{"formula": "HfZrC2", "sg": "No. 123", "case": "neutral C vacancy defect (next to 4 Hf and 2 Zr), supercell size: 32 atoms, reference: pure elements", "xc": "DFT (PBE)", "E_f [eV]": 1.28}
{"formula": "PbCdSSe (11-20) surface", "sg": "No. 160", "case": "6.1 Å slab", "xc": "HSE03", "EA [eV]": 2.97}
{"formula": "ferroelectric LiTaO3", "sg": "R3c", "case": "(11-20) surface, 5.1 Å film", "xc": "DFT (PBE)", "ionization potential (IP) [eV]": 6.31}
{"formula": "LiAuAsCl", "sg": "Pmmn", "case": "(010) surface, 7.1 Å film", "xc": "DFT (PBEsol)", "electron work function [eV]": 4.81}
{"formula": "TiGeSi (010) surface", "sg": "No. 43", "case": "4.3 Å slab", "xc": "DFT (LDA)", "electron work function [eV]": 4.39}
{"formula": "In4AlAs5", "sg": "No. 160", "xc": "LAK", "computed max. energy gap near E_F [eV]": 0.559, "computed HOMO-LUMO gap [eV]": 0.559}
{"formula": "Mg2Zn3Te5", "sg": "No. 8", "case": "Ag incorporated on the Zn sublattice (site 3 of 3), 1 out of 9", "xc": "DFT (PBE)", "remark": "doubtful: it includes the strain energy of another functional's geometry", "substitution energy [eV]": 1.26}
{"formula": "NbMo3S5Se3", "sg": "No. 156", "xc": "PBE+D3(BJ)", "lattice parameter a [angstrom]": 3.235, "unit-cell parameter c [angstrom]": 24.35}
{"formula": "FeCo4", "sg": "Immm", "case": "(001) surface, 6.3 Å film", "xc": "vdW-DF-cx", "magnetization M [μB/atom]": 1.90}
{"formula": "zinc-blende BP", "xc": "DFT (LDA)", "lattice parameter a [angstrom]": 4.487, "calculated density [g cm⁻³]": 3.072, "mean NN distance [angstrom]": 1.943, "minimum interatomic distance [angstrom]": 1.943, "experiment": "a = 4.538 Å, density = 2.97 g/cm³ (sphalerite, theoretical (X-ray) density)"}
{"formula": "Te", "case": "(0001)-oriented film, slab thickness of about 8 Å", "xc": "DFT (PBEsol)", "lattice parameter a [angstrom]": 4.314, "b-axis lattice constant [angstrom]": 7.471, "thickness d from the bottommost to the topmost atom [angstrom]": 5.491}
{"formula": "TaMn2Al (110) surface", "sg": "No. 225", "case": "8.4 Å slab", "xc": "DFT (PBEsol)", "density of states within about 0.2 eV of the Fermi energy [states/eV per atom]": 0.922, "spin polarization around the Fermi energy [%]": -35.84, "highest spin magnetic moment among all atomic sites [μ_B]": 2.311}
{"formula": "B4Al4P6SbAs", "sg": "No. 44", "xc": "DFT (r2SCAN)", "remark": "doubtful: the gap is so narrow that the bands may be inverted", "conduction-band effective mass [m_0]": 0.51}
{"formula": "LaGeSn", "sg": "I-4m2", "xc": "DFT (PBE)", "computed E_g [eV]": 0.00}
{"formula": "Mn2IrGe", "sg": "No. 216", "xc": "vdW-DF2", "density of states within about 0.4 eV of the Fermi energy [states/eV per atom]": 0.682, "spin polarization around the Fermi energy [%]": 85.33, "highest spin magnetic moment among all atomic sites [μ_B]": 2.884}
{"formula": "Cd2HgSeTe2", "sg": "No. 156", "xc": "HSEsol", "computed smallest direct gap [eV]": 0.583}
{"formula": "CoNiSi2 (010) surface", "sg": "No. 31", "case": "10.4 Å slab", "xc": "DFT (LDA)", "surface energy σ [J m-2]": 3.23}
{"formula": "HfNbO4", "sg": "I41/a", "case": "(001) surface, 5.2 Å film", "xc": "DFT (r2SCAN)", "surface energy σ [J m-2]": 1.12}
{"formula": "TiVO4", "sg": "Cmmm", "case": "(010) surface, 6.5 Å film", "xc": "DFT (LDA)", "electron work function [eV]": 5.38}
{"formula": "ZrTi2C", "sg": "No. 194", "xc": "DFT (PBEsol)", "density of states within about 0.2 eV of the Fermi energy [states/eV per atom]": 0.661}
{"formula": "Fe5Ni3", "sg": "No. 21", "case": "+2% biaxial epitaxial strain on (001), i.e. {110} referred to the cubic parent cell", "xc": "DFT (LDA)", "density of states within about 0.4 eV of the Fermi energy [states/eV per atom]": 1.171, "spin polarization around the Fermi energy [%]": -33.21, "highest spin magnetic moment among all atomic sites [μ_B]": 2.554}
{"formula": "wakefieldite (YVO4)", "case": "neutral Y vacancy defect, periodic cell with 36 atoms", "xc": "DFT (r2SCAN)", "net μ_spin per cell [μ_B]": 3.001, "highest spin magnetic moment among all atomic sites [μ_B]": 0.406}
{"formula": "GeSiN2O (001) surface", "sg": "No. 4", "case": "14.4 Å slab", "xc": "DFT (PBEsol)", "ionization potential (IP) [eV]": 6.54}
{"formula": "wurtzite HgTe", "xc": "DFT (r2SCAN)", "lattice parameter a [angstrom]": 4.644, "unit-cell parameter c [angstrom]": 7.629}